Within WC, a free-standing 2D crystal of MoReSe4 (+2% biaxial strain in its plane) is found to have a density of states within about 0.2 eV of the Fermi energy of 0.492 states/eV per atom. Within PBE+SOC, Na2CdPb (#216) is found to have a density of states within about 0.2 eV of the Fermi energy of 0.177 states/eV per atom and an average band velocity magnitude at EF of 5.485 10⁵ m/s.